* slab model of the monoclinic Hf0.5Zr0.5O2 (110) surface (P21/c, free-standing, 8 cation layers), Hf and Zr in alternate planes, with 1 NH3 taken up on each face per 38 Å² cell: r2SCAN+rVV10 (remark: not checked against measurements; sensitive to the arrangement of H) mean bond length in cation layer 1 (counted from the face with the higher vacuum level) 2.090 Å, mean bond length in cation layer 2 (counted from the face with the higher vacuum level) 2.131 Å, mean bond length in cation layer 3 (counted from the face with the higher vacuum level) 2.126 Å, mean bond length in cation layer 4 (counted from the face with the higher vacuum level) 2.132 Å, mean bond length in cation layer 5 (counted from the face with the higher vacuum level) 2.132 Å, mean bond length in cation layer 6 (counted from the face with the higher vacuum level) 2.127 Å
* clean monoclinic HfO2(001) slab, Mo atom (bonded to 6 F, and to O of the surface) of intact adsorbed MoF6, coverage 0.95 per nm²: PBEsol ΔSCF on r2SCAN+rVV10 geometries (remark: its lab check passed, but had no case like this; the surface is metastable, as it has a lower form; partly dissociated, with a bond stretched by over 18%; its calibration, in a metal, may not carry over; at best metastable, as a reacted form is lower; a bond of the surface opens; less sure, as electrons probably drifted into a level that the hole pulls down; functionals disagree widely; less sure for a transition metal in a compound) core-level Mo 3d5/2 binding energy (from the vacuum level of the adsorbate-free surface, calibrated to one measured line) 239.55 eV
* gas-phase abstraction Pt(CH3)3Cp + NH2 → Pt(CH2)(CH3)2Cp + NH3: r2SCAN-D4//ωB97X-D3(BJ) (remark: the same calculation in ωB97M-V missed its lab check on activation energies) activation enthalpy at 298 K (from separated reactants, doublet path) 0.1 kJ/mol
* reaction Ni(EtCp)2* + H* → Ni(EtCp)* + EtCpH* on Ni/Si-terminated NiSi(010) (axes b < a < c), EtCpH: 1-ethylcyclopentadiene: harmonic transition-state theory on RPBE//rev-vdW-DF2 (remark: the path may rise further; may include a sideways shift of the top layer, which this method favours; only an estimate, as no saddle converged) log10 of the forward rate constant in s⁻¹ (200 °C, per site at unit coverages) -2.1, log10 of the forward rate constant in s⁻¹ (300 °C, per site at unit coverages) 0.7, log10 of the forward rate constant in s⁻¹ (400 °C, per site at unit coverages) 2.7, log10 of the backward rate constant in s⁻¹ (300 °C, per site at unit coverages) -11.8
* bare (101)-oriented anatase TiO2 substrate, ordered monolayer of the phosphonic acid C11H26NO3P (R-PO(OH)2 → RPO3H* + H*, R = 11-aminoundecyl, H* on a surface anion), 2.58 molecules per nm², 1 per cell: r2SCAN+rVV10 on rev-vdW-DF2 geometries (remark: not checked against measurements) reaction energy per molecule (from the uncoated surface and the gas, negative if favourable) -3.44 eV
* Si (P63/mmc), hexagonal-diamond structure, in tension along [2-1-10], other stresses relaxed: RPBE true tensile stress (at 1% tensile strain) 1.63 GPa, true tensile stress (at 2.5% tensile strain) 3.87 GPa, true tensile stress (at 5% tensile strain) 7.36 GPa, true tensile stress (at 7.5% tensile strain) 10.3 GPa, true tensile stress (at 10% tensile strain) 12.8 GPa, true tensile stress (at 12.5% tensile strain) 14.8 GPa
* cubic AlP (F-43m), in shear on (111) along [-1-12], other stresses relaxed: r2SCAN (remark: past the first instability in r2SCAN) strain normal to the plane (at 28% shear strain) 2.5 %, strain normal to the plane (at 31.5% shear strain) 3.1 %, strain normal to the plane (at 32.9% shear strain) 3.3 %, strain normal to the plane (at 35% shear strain) 3.5 %, strain normal to the plane (at 38.5% shear strain) 3.4 %
* a-InGaZnO4 with 6.9 surface OH sites per nm², band of the O-H stretch of weakly hydrogen-bonded OH bonded to Ga (one mode per cell) at the reacting site before the step O-H* + Si2Cl6 → O-Si(SiCl3)Cl2* + HCl (SiCl3 = trichlorosilyl), 1.2 nm² cell: PBEsol (remark: not checked against measurements; one small patch, and a learned potential made the glass) infrared intensity (per cell, field normal to the surface) 0.0 km/mol